Computed values

Crystal, Symmetry, Case, Functional, Result
BaIrSi, P213, -, DFT-r2SCAN, mean interband contribution to Im ε between 800 and 2500 nm 15.5; mean absorption cross section per unit volume of a small sphere in water at wavelengths from 700 to 1350 nm 8.0 μm² per μm³; mean absorption cross section per unit volume of a small sphere in water at wavelengths from 400 to 700 nm 15.7 μm² per μm³
KSr2Rh, "P-3m1, #164", -, DFT-r2SCAN, mean interband contribution to Im ε between 800 and 2500 nm 15.0; mean absorption cross section per unit volume of a small sphere in water at wavelengths from 700 to 1350 nm 13.1 μm² per μm³; mean absorption cross section per unit volume of a small sphere in water at wavelengths from 400 to 700 nm 48.2 μm² per μm³
MgPtSn, "P63mc, #186", -, DFT-r2SCAN, mean interband contribution to Im ε between 800 and 2500 nm 19.6; mean absorption cross section per unit volume of a small sphere in water at wavelengths from 700 to 1350 nm 4.2 μm² per μm³; mean absorption cross section per unit volume of a small sphere in water at wavelengths from 400 to 700 nm 24.1 μm² per μm³
Ba2MgReO6, Fm-3m, -, DFT-r2SCAN, mean interband contribution to Im ε between 800 and 2500 nm 0.2; mean absorption cross section per unit volume of a small sphere in water at wavelengths from 700 to 1350 nm 0.5 μm² per μm³; mean absorption cross section per unit volume of a small sphere in water at wavelengths from 400 to 700 nm 0.6 μm² per μm³
CaNiAs, "P63/mmc, #194", -, DFT-r2SCAN, mean interband contribution to Im ε between 800 and 2500 nm 14.0; mean absorption cross section per unit volume of a small sphere in water at wavelengths from 700 to 1350 nm 6.3 μm² per μm³; mean absorption cross section per unit volume of a small sphere in water at wavelengths from 400 to 700 nm 31.4 μm² per μm³
Nb4SiTe4, Pbam, "wavelength: 633, thickness: 10", DFT-r2SCAN, mean interband contribution to Im ε between 800 and 2500 nm 9.4
Li25Lu6Ir5, "P4/mmm, #123", -, DFT-r2SCAN, mean interband contribution to Im ε between 800 and 2500 nm 15.5; mean absorption cross section per unit volume of a small sphere in water at wavelengths from 700 to 1350 nm 2.9 μm² per μm³; mean absorption cross section per unit volume of a small sphere in water at wavelengths from 400 to 700 nm 68.9 μm² per μm³
NpTc3C, "Pm-3m, #221", -, DFT-r2SCAN, mean interband contribution to Im ε between 800 and 2500 nm 47.6; mean absorption cross section per unit volume of a small sphere in water at wavelengths from 700 to 1350 nm 4.1 μm² per μm³; mean absorption cross section per unit volume of a small sphere in water at wavelengths from 400 to 700 nm 10.4 μm² per μm³
SrPd2Al2, I4/mmm, -, DFT-r2SCAN, mean interband contribution to Im ε between 800 and 2500 nm 31.8; mean absorption cross section per unit volume of a small sphere in water at wavelengths from 700 to 1350 nm 3.7 μm² per μm³; mean absorption cross section per unit volume of a small sphere in water at wavelengths from 400 to 700 nm 43.8 μm² per μm³
SrCa3Pt, "Amm2, #38", -, DFT-r2SCAN, mean interband contribution to Im ε between 800 and 2500 nm 31.5; mean absorption cross section per unit volume of a small sphere in water at wavelengths from 700 to 1350 nm 6.3 μm² per μm³; mean absorption cross section per unit volume of a small sphere in water at wavelengths from 400 to 700 nm 58.6 μm² per μm³
B32 lithium aluminide, -, -, DFT-r2SCAN, mean interband contribution to Im ε between 800 and 2500 nm 9.2; mean absorption cross section per unit volume of a small sphere in water at wavelengths from 700 to 1350 nm 1.1 μm² per μm³; mean absorption cross section per unit volume of a small sphere in water at wavelengths from 400 to 700 nm 6.2 μm² per μm³
HgCd2, "I4/mmm, #139", -, DFT-r2SCAN, mean interband contribution to Im ε between 800 and 2500 nm 34.8; mean absorption cross section per unit volume of a small sphere in water at wavelengths from 700 to 1350 nm 2.6 μm² per μm³; mean absorption cross section per unit volume of a small sphere in water at wavelengths from 400 to 700 nm 7.3 μm² per μm³